[scalar-relativistic r2SCAN] Ir + Pb system (two neutral atoms in free space), lowest electronic state found, classical scattering by the repulsive part of the potential, Ir striking Pb at rest, by laboratory energy (remark: not checked against measurements): nuclear stopping cross section (at 193 eV) = 580 eV Å², nuclear stopping cross section (at 578 eV) = 1160 eV Å², nuclear stopping cross section (at 1928 eV) = 2290 eV Å², nuclear stopping cross section (at 5783 eV) = 3980 eV Å²